Computed values

amorphous Al2O3 surface at a coverage of 7.2 OH per nm², surface Al atom (bonded to 4 O, and to N of the adsorbate; 1.7 Å below the adsorbate-free surface's top heavy atom) beside intact adsorbed Al(NMe2)3, coverage 0.90 × 10¹⁴ cm⁻²; r2SCAN+rVV10 (remark: one small patch, and a learned potential made the glass; the surface is metastable, as it has a lower form; at best metastable, as a reacted form is lower; a bond of the surface opens); shortest bond length Al-O: 1.79 Å; longest bond length Al-O: 2.00 Å; bond length Al-N (to the adsorbate): 2.01 Å